First-principles data

A Hf atom (in C6H17HfN3; bonded to 3 N and C, and to 2 O of the surface) of the adsorbed product of the step O-Hf(NMe2)3* + O → O-Hf(NMe2)2(NMeCH2)* + OH (earlier: Hf(NMe2)4 binds at O-H and loses NMe2 as HNMe2) on hydroxylated (-111) surface of monoclinic HfO2 with 2.3 terminal and 2.3 bridging OH groups per nm² (θ = 0.76 nm⁻²) was studied in r2SCAN ΔSCF on r2SCAN+rVV10 geometries (remark: not checked against measurements; the product may have lower forms; less sure for a transition metal in a compound), where its Hf 4f7/2 binding energy shift relative to Hf bonded to 4 N in gas-phase Hf(NMe2)4 equals 0.39 eV, its Hf 4f7/2 initial-state shift vs. Hf bonded to 4 N in gas-phase Hf(NMe2)4 equals 1.34 eV and its final-state (screening) contribution to the Hf 4f7/2 core-level shift relative to Hf bonded to 4 N in gaseous Hf(NMe2)4 equals -0.95 eV. Within r2SCAN+rVV10//rev-vdW-DF2, the Co(CO)3(NO)* → Co(CO)2(NO)* + CO* step on a mixed Co/Si-terminated CoSi(100) slab carrying 6.8 co-adsorbed Cl per nm² (slab cell with a surface area of 1.17 nm²) (remark: the same calculation in rev-vdW-DF2 missed its lab check on clean surfaces' barriers; the surface itself rearranges; a bond is so stretched that an adsorbate may be little more than its pieces; the layer rearranges into a higher form than its reference, and a lower one may exist; the slab's lower magnetic state isn't used) is found to have an activation energy (E_a) relative to the adsorbed reactant state of 1.40 eV. Within optB88-vdW//rev-vdW-DF2, the reaction Ir(EtCp)(cod)* → Ir(EtCp)* + cod* on Ir(111) precovered with 5.6 CO per nm² (1.61 nm² cell, cod: 1,5-cyclooctadiene) (remark: the same calculation in rev-vdW-DF2 missed its lab check on clean surfaces' barriers; the barrier may be too high, as the path starts above the reactants' lowest state; DFT didn't follow the whole path; the clean surface's value is doubtful) is found to have a TS energy shift, covered minus clean surface, gas-referenced of 0.42 eV. Within HSE06//r2SCAN+rVV10, a single Pb adatom on monolayer WS2 (remark: the same calculation in r2SCAN+rVV10 missed its lab check on barriers) is found to have a lowest hopping diffusion barrier of 0.280 eV. Within HSE06, interstitial O near the interface of SiO2 on Si0.75Ge0.25(001) strained to Si (0.8 Å into the Si0.75Ge0.25 from interface 2, bonded to 2 Si at charge 0, bonded to 2 Si at charge -2) (remark: one site in one model; its rebonding leaves an atom further out short of a bond) is found to have a total spin magnetic moment (q = -1) of 1 μ_B, a length of the shortest bond formed by the O atom, with Si, charge state -1 of 1.648 Å, an IAO atomic charge of O for the defect in charge state -1 of -0.94 e and a Hirshfeld spin population of the most spin-polarized atom, Si, charge state -1 of 0.47 μ_B. Within HSE06 on r2SCAN+rVV10 geometries, ZrO2 in the tetragonal P42/nmc phase with 12.5% yttrium and 6.25% tungsten substitution on the cation sublattice (0 GPa, Zr26Y4W2O64 quasirandom supercell, single configuration) (remark: not checked against measurements; the tetragonal cell is distorted, and is tetragonal only on average) is found to have a ΔE_HOMO relative to the polar Pca2_1 phase, aligned at the anions of -0.14 eV and a lowest unoccupied level relative to that of the polar Pca21 phase, aligned at the anions of 0.49 eV. An O atom (bonded to 3 Ga; 3.27 Å from the defect) at an O vacancy holding one H (charge +1; as H on metal; the missing O was bonded to 1 In, 1 Ga and 1 Zn; nearest metals Ga at 2.1 Å, Zn at 2.1 Å, In at 2.7 Å, Ga at 2.7 Å and Zn at 3.1 Å) in amorphous In-Ga-Zn oxide (In:Ga:Zn = 1:4:1) was studied in LAK on r2SCAN geometries (remark: such values missed their lab check; a learned potential made the glass), where its ¹⁷O quadrupolar coupling constant C_Q equals 3.33 MHz. N on O's site next to Si on La's site in hexagonal La2O3 (P-3m1) (charge +1, spin 1/2, on the O site with 6 La at a mean 2.73 Å, about Cs symmetry, nucleus: La with 6 O at 2.37 to 2.68 Å and 1 N at 2.69 Å, 2.69 Å from the atom with the most spin, mean of 2 alike) was studied in r2SCAN on HSE06 geometries (remark: this charge is never the stable one), where its Voronoi atomic spin population ρ equals -0.002 electrons. A Pb atom occupying a Ga lattice site (Pb_Ga) in beta-Ga2O3 (1×10²⁰ cm⁻³ defects of charge +1 on octahedral gallium sites, 300 K, within the RTA, free-carrier scattering omitted) was studied in PBEsol (partly with r2SCAN force constants) + T-matrix and Boltzmann transport (remark: the same calculation in r2SCAN missed its lab check on dopants that give free carriers; the defect's scattering is probably a little low), where its ν at 50% cumulative κ_L equals 2.0 THz and its phonon mean free path at 50% cumulative thermal conductivity equals 46 nm. Within HISS, H_i close to the Si(111)–Si3N4 boundary (distance 0.6 Å into a-Si3N4 from interface 1, bonding: 1 N (charge +1), 1 Si (charge -1), E_F = VBM of Si, referenced to H2 molecules) (remark: one site in one model; its rebonding leaves an atom further out short of a bond; not checked against measurements) is found to have a formation energy, charge state 0 of 1.21 eV. Randomly placed P atoms on Al sites in NiAl (Pm-3m) (11.8 per 100 lattice sites, or 24% of the Al sites, atoms at rest, averaged over directions) was studied in r2SCAN + Kubo-Greenwood on PBEsol geometries (remark: many defects may have changed form on relaxing; not fully relaxed), where its residual electrical resistivity equals 68.3 uOhm cm and its residual electrical resistivity normalized by defect concentration equals 5.8 μΩ cm per % of sites. Within r2SCAN on r2SCAN+rVV10 geometries, a C atom (in C8H10O2Ru; bonded to O and Ru, and to 3 W of the surface; one of 2 alike) of the adsorbed product of the step Ru(dmbd)(CO)3 → Ru(dmbd)(CO)2* + CO* (dmbd = 2,3-dimethylbutadiene) on clean (110) surface of tungsten (θ = 0.88 nm⁻²) (remark: the product may have lower forms) is found to have a Q_Bader of C (ground state) of -0.23 e, a Bader charge of C with the core hole (hole charge included) of -0.73 e, an adsorbate Bader electron gain in the core-hole state (overstates charge transfer) of 1.05 and an initial-state C 1s CLS range over like atoms (max − min) of 0.14 eV.